Crystal & System & Functional & Remark & Result \\
\hline
EtOH adsorbed on AlN(0001), with OH on three in four of the top Al atoms and H2O on the rest & coverage 1.00 per nm², intact & rev-vdW-DF2//r²SCAN+rVV10 & not checked against measurements; the slab has an unscreened polarization field; the surface is metastable, as it has a lower form & E$_{ad}$ (negative values indicate attraction to the surface) -0.77 eV \\
(CH3)2NNH2 adsorbed on Ru(0001) precovered with 3.1 Me-amd per nm² & 1.59 nm² cell, Me-amd: N,N'-dimethylacetamidinate & RPBE//rev-vdW-DF2 & the same calculation in rev-vdW-DF2 missed its lab check on clean surfaces & adsorption energy, with more negative values meaning stronger binding 1.66 eV \\
Ta(NMe2)5 adsorbed on bare monoclinic HfO2(001) & coverage 0.95 per nm², intact & r²SCAN+rVV10 & not checked against measurements; partly dissociated, with a bond stretched by over 18%; the clean slab may have lower forms; at best metastable, as a reacted form is lower in r2SCAN+rVV10 & E$_{ad}$ (negative values indicate attraction to the surface) -2.67 eV \\
HF adsorbate on the Co/Si-terminated CoSi$_2$(110) facet & - & optB88-vdW//rev-vdW-DF2 & the same calculation in rev-vdW-DF2 missed its lab check & adsorption energy, with more negative values meaning stronger binding -0.23 eV \\
Mo((CH3)3CN)2(N(CH3)2)2 adsorbed on Mo(110) precovered with 5.7 CH3 per nm² & 1.75 nm² cell & r²SCAN+rVV10//rev-vdW-DF2 & the same calculation in rev-vdW-DF2 missed its lab check on clean surfaces & adsorption energy, with more negative values meaning stronger binding -0.98 eV \\
N$_2$O on anatase TiO$_2$(101) with a fluorinated surface of 5.2 terminal F and 5.2 bridging F per nm² & coverage 0.86 per nm², intact & r²SCAN+rVV10 & not checked against measurements & E$_{ad}$ (negative values indicate attraction to the surface) -0.24 eV \\
Ni(iPr-dad)2 adsorbed on Ni/Si-terminated NiSi(111) precovered with 3.9 Cl per nm² & 1.54 nm² cell, iPr-dad: 1,4-diisopropyl-1,4-diazabutadiene & optB88-vdW//rev-vdW-DF2 & the same calculation in rev-vdW-DF2 missed its lab check on clean surfaces; includes a transfer of charge that depends on the cell, and is probably overstated; the search may have missed a lower arrangement of the layer & adsorption energy, with more negative values meaning stronger binding -1.74 eV \\
Rh(CH$_2$CHCH$_2$)$_3$ on NH-precovered Rh(111) (3.8 NH/nm²) & 1.57 nm² cell & RPBE//rev-vdW-DF2 & the same calculation in rev-vdW-DF2 missed its lab check on clean surfaces & adsorption energy, with more negative values meaning stronger binding 1.21 eV \\
Ir(acac)(CO)2 adsorbed on Ir(111) precovered with 5.0 C2H5 per nm² & 1.61 nm² cell, acac: acetylacetonate & optB88-vdW//rev-vdW-DF2 & the same calculation in rev-vdW-DF2 missed its lab check on clean surfaces & adsorption energy, with more negative values meaning stronger binding -1.41 eV; adsorption energy relative to that on the clean surface (positive = destabilized) 1.59 eV \\
Ti(N(CH3)2)4 adsorbed on Si-terminated C54-TiSi2(111) precovered with 3.9 N(CH3)2 per nm² & 1.82 nm² cell & r²SCAN+rVV10//rev-vdW-DF2 & the same calculation in rev-vdW-DF2 missed its lab check on clean surfaces; the search may have missed a lower arrangement of the layer & adsorption energy, with more negative values meaning stronger binding -0.64 eV \\
Ru(acac)3 adsorbed on Al-terminated RuAl(100) precovered with 4.3 C2H5 per nm² & 1.61 nm² cell, acac: acetylacetonate & rev-vdW-DF2 & this method missed its lab check on clean surfaces & adsorption energy, with more negative values meaning stronger binding -0.79 eV; adsorption energy relative to that on the clean surface (positive = destabilized) 2.70 eV \\
CH$_4$ adsorption on fluorinated bixbyite In$_2$O$_3$(111), F coverage 10.1 nm⁻² & coverage 0.56 per nm², intact & ωB97M-V//r²SCAN+rVV10 & not checked against measurements; one of several forms of this termination & E$_{ad}$ (negative values indicate attraction to the surface) -0.30 eV \\